Computed values

Calculations on Zn substituting for Cu in CuAu-ordered CuInS2 [P-4m2] (1 in 8) with PET-OMat-S (machine-learned potential) yield a substitution energy of -0.30 eV. Calculations on F substituting for O in NaO4I [C2/c] (1 in 16) with r2SCAN meta-GGA yield a M_tot per cell of 1 μB and a largest atomic spin magnetic moment of 0.216 μB. With GGA-PBE, we obtain for the (10-10) surface plane of C14 TaCo₂ [P6₃/mmc] (film thickness 12.4 Å) a net magnetization of 0.15 Bohr magnetons per atom. Calculations on the point defect V_Ba (q = 0) in orthorhombic BaTiO₃ [Amm2] (-2.4% biaxial strain in the (001) plane, 30-atom supercell) with r2SCAN meta-GGA (remark: doubtful) yield a M_tot per cell of 1.999 μB and a largest atomic spin magnetic moment of 0.176 μB. With DFT-LDA, we obtain for the (010) surface of In2Te2S [Cm] (8.5 Å film) an ionization potential (IP) of 5.53 eV. With GGA-PBE, we obtain for the (001) surface of rock-salt SnSe [Fm-3m] (9.0 Å film) a surface energy σ of 0.21 J/m^2. Calculations on CdCl2-type CoCl2 [R-3m] with GGA-PBE yield a largest atomic spin magnetic moment of 2.455 μB. In experiments on it, the ordered moment is 3.1 μB (rhombohedral, for Co, neutron diffraction). With GGA-PBEsol, we obtain for the (010) surface plane of orthorhombic TaNbSb₂ [Imm2] (film thickness 9.3 Å) a surface energy σ of 1.97 J/m^2. With GGA-PBE, we obtain for the point defect Pb_Li in O3-LiCoO₂ (biaxial ε∥ = +2% on (0001), 6.25% Pb) (remark: doubtful: the moment doesn't fit the electron count, so bands are partly filled on this k-mesh) a M_tot per cell of 0.642 μB and a largest atomic spin magnetic moment of 0.074 μB. With rVV10, we obtain for orthorhombic Co₂PdPt₃Ni₂ [Amm2] a DOS within ~0.4 eV of EF of 1.290 states/eV per atom, a spin polarization ratio near the Fermi energy of -49.43 % and a largest atomic spin magnetic moment of 1.863 μB. With SevenNet-l3i5 (machine-learned potential), we obtain for monoclinic LiSn [P2/m] a formation energy from the elements of -0.33 eV per atom. In the lab, LiSn (ζ) shows a formation enthalpy of -70.2 kJ/mol. With DFT-LDA, we obtain for tetragonal Cs₂Cd₂I₅Br [I4/mmm] a ΘD (elastic) of 150.9 K. With GGA-PBE, we obtain for Ga5PAs2Sb2 [Imm2] an atomic volume of 25.5 Å³/atom. Calculations on the point defect Ta_Zr (q = 0) in tetragonal TaZrCu [I4mm] (27-atom supercell, referenced to the pure elements) with r2SCAN meta-GGA yield an energy of formation of 0.36 eV. With DFT-LDA, we obtain for the point defect Al_Sc (q = 0) (site 2 of 2) in monoclinic Sc₃AlN₄ [C2/m] (32 atoms/cell) a calculated widest DOS gap near the Fermi level EF of 0.365 eV and a calculated energy gap between occupied and unoccupied states of 0.365 eV. Calculations on the (10-10) surface plane of rhombohedral ScAlN₂ [R-3m] (film thickness 5.3 Å) with RPBE yield an EA of 3.86 eV.